First-principles data

| Crystal | Space group | Case | experiment | Theory | Remark | Result |
|---|---|---|---|---|---|---|
| trigonal Pt2Al3 | P-3m1 | - | - | vdW-DF-cx | - | N(E) within ~0.4 eV of EF 0.190 states/eV per atom |
| (010) orthorhombic TiNbSi2 surface | Immm | slab thickness = 4.5 Å | - | PBEsol | - | WF 3.80 eV |
| WSSe | - | neutral sulfur vacancy defect in a sheet, 36-atom supercell, elemental reference states | - | LDA | doubtful: it includes the strain energy of another functional's geometry | defect formation enthalpy ΔHf 3.77 eV |
| (001) B1 InN surface | - | slab thickness = 14.0 Å | bulk InN (wurtzite, P63mc): band gap 0.7 eV (298 K, approximate) | r2SCAN | - | theoretical VBM–CBM gap 0.00 eV |
| α-quartz BeF2 | P3121 | (0001) surface, 8.7 Å film | - | HSE06@PBE | - | valence band maximum below the vacuum level 11.55 eV |
| anatase-type ZrO2 | I41/amd | (100) surface, 10.1 Å film | ZrO2 (monoclinic, P21/c): mean surface energy 2.9 J/m² (surface enthalpy, hydrated surface, averaged over facets, calorimetry on nanoparticles) | rSCAN | doubtful: it includes the strain energy of another functional's geometry | surface energy γ 1.13 J/m² |
| tetragonal In2GaAlN4 | I-4 | gallium-site mercury, 1 of 4 replaced | - | PBE | doubtful | total magnetic moment per cell 0.333 μB; maximum spin magnetic moment on a single atom 0.056 μB |
| trigonal Ru3CoNi2Al6 | P-3m1 | - | - | PBEsol | - | N(E) within ~0.4 eV of EF 0.269 states/eV per atom |